Computed values

We ran HSE06 hybrid DFT on Ca2Ru2SnSi in P4mm and found that its theoretical band gap is 0.0 eV. When K3Na2AlF9 in P-3m1 is calculated with r2SCAN meta-GGA, the theoretical band gap is 0.0 eV. We ran GW (G₀W₀@r2SCAN) on SnSe5 in C2/m and found that its theoretical band gap is 0.8 eV. When Ga5As3Te3 in Pmm2 is calculated with HSE06 hybrid DFT, the theoretical band gap is 0.4 eV. We ran r2SCAN meta-GGA on Sc2CuAl in Fm-3m and found that its theoretical band gap is 0.0 eV. When KCu2H3P2O8F2 in C2/m is calculated with HSE06 hybrid DFT, the theoretical band gap is 4.2 eV. We ran r2SCAN meta-GGA on VNiZn in I4mm and found that its theoretical band gap is 0.0 eV. We ran HSE06 hybrid DFT on KCaCoH6 in F-43m and found that its theoretical band gap is 4.4 eV. We ran HSE06 hybrid DFT on C7H8O2S2 in P21/c and found that its theoretical band gap is 3.5 eV. We ran HSE06 hybrid DFT on NaLiSnBr4 in Imma and found that its theoretical band gap is 3.3 eV. When Th2PuS3 in C2/m is calculated with HSE06 hybrid DFT, the theoretical band gap is 0.0 eV. When Ti6VBi2 in P-62m is calculated with r2SCAN meta-GGA, the theoretical band gap is 0.0 eV. When CaBi2O4 in C2/m is calculated with GW (G₀W₀@r2SCAN), the theoretical band gap is 3.3 eV. We ran r2SCAN meta-GGA on Dy3Ru4Al12 in P63/mmc (remark: 4f levels left out) and found that its theoretical band gap is 0.0 eV. We ran r2SCAN meta-GGA on Sr2AcNbO6 in P21/c and found that its theoretical band gap is 3.7 eV. We ran HSE06 hybrid DFT on K3Y3MnS8 in R-3m and found that its theoretical band gap is 1.3 eV.